First-principles data

Compound & Symmetry & Case & Functional & Calculated smallest valence-to-conduction band gap at the same k-point [eV] \\
\hline
Al$_3$B$_5$N$_5$P$_3$ & Cm & 2D sheet, layer number N = 1 & r2SCAN+D3(BJ)-ATM & 2.384 \\
MgCdHgS$_3$ & - & slab cut parallel to the (010) plane, ~8 Å thick ({100} of the parent tetragonal lattice), outermost S replaced by Te & DFT-r2SCAN & 1.013 \\
CaTl2Br4 & C2/m & - & r2SCAN+SOC & 3.710 \\
(001)-oriented InHBr surface & C2/m & 17.9 Å thick & rev-vdW-DF2 & 2.232 \\